First-principles data

Crystal	Space group	Functional	Result
HfLa3Rb3S8	R-3m	r2SCAN+rVV10	average Bader volume of Rb 28.3 Å^3; average Bader volume of La 21.6 Å^3; average Bader volume of Hf 12.7 Å^3; average Bader volume of S 34.4 Å^3
CoAu2Sn4	C2/m	r2SCAN meta-GGA	cobalt 3d density of states at the Fermi energy per eV per cobalt atom 0.85; gold 5d density of states at the Fermi energy per eV per gold atom 0.080; tin 5s density of states at the Fermi energy per eV per tin atom 0.068; tin 5p density of states at the Fermi energy per eV per tin atom 0.34
RbSr4(BO3)3	Ama2	r2SCAN shifted to the HSE06 gap	n (E ∥ a, λ = 589 nm) 1.71; refractive index along the b axis at 589 nm 1.71; refractive index at 589 nm for light polarized along c 1.74
CrRh2	Cmcm	r2SCAN meta-GGA	maximum ρλ over the transport axes 20.7 ×10⁻¹⁶ Ω m²
ZnNi3Sr2As4	P-4m2	r2SCAN meta-GGA	computed bandgap energy 0.0 eV
AlIrCaSi2	I-4m2	r2SCAN meta-GGA	per-atom electron population of the occupied Ir(5d) states 8.3; normalized first moment of the occupied Ir 5d projected density of states about E_F -3.17 eV; per-atom electron population of the occupied Al(3p) states 2.3; normalized first moment of the occupied Al 3p projected density of states about E_F -4.78 eV; per-atom electron population of the occupied Si(3p) states 3.2; normalized first moment of the occupied Si 3p projected density of states about E_F -3.80 eV
SnCa5Br12	C2/m	r2SCAN+rVV10 shifted to the HSE06 gap	refractive index along c* at a wavelength of 589 nm 1.89; n (E ∥ a, λ = 589 nm) 1.95; refractive index along the b axis at 589 nm 1.95
Ti3ZnSr4O12	Im-3m	HSE06 hybrid DFT	computed bandgap energy 0.0 eV
AlVZr	P4mm	r2SCAN meta-GGA	saturation magnetisation μ_0M_s 0.054 T; spin polarisation P(E_F) 24 %
Pd2RhV2	I4/mmm	r2SCAN meta-GGA	per-atom electron population of the occupied V(3d) states 3.8; normalized first moment of the occupied V 3d projected density of states about E_F -1.83 eV; per-atom electron population of the occupied Rh(4d) states 8.2; normalized first moment of the occupied Rh 4d projected density of states about E_F -3.29 eV; per-atom electron population of the occupied Pd(4d) states 9.3; normalized first moment of the occupied Pd 4d projected density of states about E_F -3.26 eV
C8H7NO6	P21/m	r2SCAN+rVV10 shifted to the HSE06 gap	refractive index along the b axis at 589 nm 1.47; n (λ = 589 nm, E at 29° to c) 1.79; real part of the refractive index at 589 nm with the electric field 40° off the a axis 1.89
SnAlLa2	P21/m	r2SCAN meta-GGA	saturation magnetisation μ_0M_s 0.095 T; spin polarisation P(E_F) 46 %
C14H18Cl2N2	C2	r2SCAN+rVV10	effective mass of electrons along the crystallographic b axis 2.1 m₀; m_e*[001] 2.3 m₀
Am2MnCuO6	P21/c	r2SCAN+U	copper 3d density of states at the Fermi energy per eV per copper atom 0.32; manganese 3d density of states at the Fermi energy per eV per manganese atom 0.16; americium 6d density of states at the Fermi energy per eV per americium atom 0.014; americium 5f density of states at the Fermi energy per eV per americium atom 0.66; oxygen 2p density of states at the Fermi energy per eV per oxygen atom 0.080
La5Sc2Mg	I4mm	r2SCAN meta-GGA	shear elastic modulus 15.3 GPa; Young modulus 39.4 GPa; Poisson's coefficient ν 0.29; ρ 5.26 g/cc; incompressibility K 31.5 GPa; A^U 2.4
RhMn2V3	P4/mmm	r2SCAN meta-GGA	bulk modulus 115 GPa
Sn2Nb4CN	P-3m1	r2SCAN meta-GGA	per-atom electron population of the occupied C(2p) states 3.2; normalized first moment of the occupied C 2p projected density of states about E_F -4.72 eV; per-atom electron population of the occupied N(2p) states 4.0; normalized first moment of the occupied N 2p projected density of states about E_F -6.56 eV
YSi3	I4/mmm	r2SCAN meta-GGA	spectral width of the hyperbolic regime 0.00 eV; average imaginary part of the interband relative permittivity (800–2500 nm) 56
Au2Cs3Br11	P21/c	r2SCAN+rVV10 shifted to the HSE06 gap	computed absorption onset energy minus bandgap 0.12 eV; energy at which direct absorption first reaches 10 per micrometre 2.69 eV; absorption coefficient at 589 nm from direct transitions 0.00 per μm; ideal PCE at 0.5 μm absorber thickness (direct transitions only) 15.7 %
PtSr4	Cmce	r2SCAN+rVV10	C11 38.5 GPa; C12 8.7 GPa; C13 11.3 GPa; C22 31.6 GPa; C23 6.8 GPa; C33 34.0 GPa
Cr2Sr2O5N	P4/mmm	r2SCAN+U	unsigned quadrupole coupling constant (QCC) of N 2.23 MHz; highest N NQR frequency 1.84 MHz
Al3RuNi2	P4/mmm	r2SCAN meta-GGA	plasma energy ħω_p 5.19 eV; RMS Fermi velocity 6.27 ×10⁵ m/s; ρ_0 × λ 12.0 ×10⁻¹⁶ Ω m²; ω_p,min 3.68 eV; largest principal plasma frequency 5.80 eV; resistivity–mean free path product along the best axis 9.46 ×10⁻¹⁶ Ω m²
Ca4YZn5	P4/mmm	r2SCAN meta-GGA	maximum ρλ over the transport axes 15.9 ×10⁻¹⁶ Ω m²
AlFe4Y4	C2/m	r2SCAN meta-GGA	C44 49.2 GPa; C55 31.0 GPa; C66 37.6 GPa; C15 -0.3 GPa; C25 -5.4 GPa; C35 0.1 GPa